Simulation summary

r2SCAN+rVV10 with HSE06 band edges run on P42/mbc PdSe(110) on I-42d CuInSe2(101) finished: valence band step from CuInSe₂ to PdSe = -0.104 eV, conduction band step from CuInSe₂ to PdSe = 0.0630 eV